Q: What does HSE06 give for a (001) slab of KGeTe3 in P-1, No. 2 (6.5 Å slab)?
A: The ionization potential (IP) is 3.91 eV.